Simulation summary

The exchange of a host Si atom with a neighboring Si vacancy in NbSi2 (P6222, hexagonal) (d = 2.64 Å, Δ(x, y, z) = (0.32, 0.63, 0) in fractional coordinates) was studied in GGA-PBEsol (remark: not checked against measurements), where its energy barrier Eb equals 0.67 eV. Within r2SCAN meta-GGA, the jump of one solute Rh atom into a neighboring W vacancy in W (Im-3m) (2.74 Å jump with fractional vector 0.5, 0.5, 0.5) (remark: not checked against measurements) is found to have an energy barrier Eb of 1.16 eV. Within r2SCAN meta-GGA, the impurity-diffusion jump of one rhodium atom into a neighboring tantalum vacancy in Ta (Im-3m, cubic) (d = 2.86 Å, Δ(x, y, z) = (0.5, 0.5, 0.5) in fractional coordinates) (remark: not checked against measurements) is found to have an energy barrier Eb of 1.31 eV. The exchange of a host Hf atom with a neighboring Hf vacancy in HfSi (Pnma, orthorhombic) (d = 3.33 Å, Δ(x, y, z) = (-0.35, 0.5, 0.25) in fractional coordinates) was studied in GGA-PBEsol (remark: not checked against measurements), where its energy barrier Eb equals 3.40 eV. The jump of one host Al atom into a neighboring Al vacancy in CuAl (C2/m) (2.87 Å jump with fractional vector 0.16, -0.5, -0.04, from the 2d Al site to the 4i Al site whose nearest neighbor is Cu at 2.43 Å, cell with β = 125°) was studied in RPBE (remark: not checked against measurements), where its energy barrier Eb equals 0.27 eV and its reverse migration barrier equals 0.65 eV. The exchange of a host Si atom with a neighboring Si vacancy in ZrSi2 (Cmcm, orthorhombic) (jump distance 3.48 Å, (Δx, Δy, Δz) = (-0.5, 0.2, 0) fractional, start: Si on 4c, dNN(Si-Si) = 2.39 Å, end: Si on 4c, dNN(Si-Si) = 2.60 Å) was studied in GGA-PBEsol (remark: not checked against measurements), where its energy barrier Eb equals 1.18 eV and its reverse migration barrier equals 1.60 eV. Within r2SCAN meta-GGA, the impurity-diffusion jump of one iridium atom into a neighboring aluminum vacancy in Al (Fm-3m, cubic) (d = 2.83 Å, Δ(x, y, z) = (0, 0.5, 0.5) in fractional coordinates) (remark: not checked against measurements) is found to have an energy barrier Eb of 1.66 eV. The exchange of a host Si atom with a neighboring Si vacancy in PtSi (Pnma, orthorhombic) (d = 3.61 Å, Δ(x, y, z) = (0, -1, 0) in fractional coordinates) was studied in RPBE (remark: not checked against measurements; the crystal distorts easily, so it may depend on the cell), where its energy barrier Eb equals 1.21 eV. Within RPBE, the jump of one solute Zn atom into a neighboring Nb vacancy in Nb (Im-3m) (2.86 Å jump with fractional vector 0.5, 0.5, 0.5) (remark: not checked against measurements) is found to have an energy barrier Eb of 0.64 eV. Within RPBE, the jump of one solute Ag atom into a neighboring Ru vacancy in Ru (P63/mmc) (2.7 Å jump with fractional vector 1, 1, 0) (remark: not checked against measurements) is found to have an energy barrier Eb of 1.26 eV. Within RPBE, the jump of one solute Mo atom into a neighboring Au vacancy in Au (Fm-3m) (2.92 Å jump with fractional vector 0, 0.5, 0.5) (remark: not checked against measurements; sensitive to the k-points; not relaxed in its magnetic state; may depend on the cell's size) is found to have an energy barrier Eb of 0.96 eV. The impurity-diffusion jump of one tungsten atom into a neighboring rhodium vacancy in Rh (Fm-3m, cubic) (d = 2.69 Å, Δ(x, y, z) = (0, 0.5, 0.5) in fractional coordinates) was studied in GGA-PBEsol (remark: not checked against measurements), where its energy barrier Eb equals 2.40 eV. Within GGA-PBEsol, the exchange of a host Si atom with a neighboring Si vacancy in Mo5Si3 (I4/mcm, tetragonal) (migration between equivalent 4a silicon sites 2.45 Å apart, displacement (0, 0, -0.5) in units of the lattice vectors) (remark: not checked against measurements) is found to have an energy barrier Eb of 0.92 eV. The exchange of a host Ni atom with a neighboring Ni vacancy in Ni5Al3 (Cmmm, orthorhombic) (Ni(2a) → Ni(4e) jump, distance 2.47 Å, fractional displacement (0.25, 0.25, 0), cell with a < b) was studied in RPBE (remark: not checked against measurements), where its energy barrier Eb equals 1.08 eV and its reverse migration barrier equals 0.87 eV. Within GGA-PBEsol, the jump of one solute Ir atom into a neighboring Mo vacancy in Mo (Im-3m) (2.73 Å jump with fractional vector 0.5, 0.5, 0.5) (remark: not checked against measurements) is found to have an energy barrier Eb of 1.04 eV. Within GGA-PBEsol, the exchange of a host Al atom with a neighboring Al vacancy in Al8Mo3 (C2/m, monoclinic) (jump of 2.69 Å on the aluminum sublattice, from 4i (shortest contact 2.65 Å, to Al) to 4i (shortest contact 2.68 Å, to Al), displacement (0.04, -0.5, -0.19) in units of the cell vectors, β = 101°) (remark: not checked against measurements) is found to have an energy barrier Eb of 0.47 eV and a reverse migration barrier of 0.66 eV.